* intermetallic Mn₃Au₁₁(111) surface in C2/m: DFT-r2SCAN surface energy 1.22 J m-2
* intermetallic Mn₂Ga₃ in P4/m: DFT-r2SCAN bulk modulus B 90 GPa